Simulation summary

| compound | space group | theory | volume per atom [Å^3/atom] |
|---|---|---|---|
| Sc2HfSb3 | I4/mmm | r²SCAN+rVV10 | 25 |
| TaNbGaC | P-3m1 | DFT-r2SCAN | 14 |
| Ti3MnRh2Al3 | P-62m | DFT-r2SCAN | 15 |
| C13H13BrO4S | P-1 | r²SCAN+rVV10 | 10 |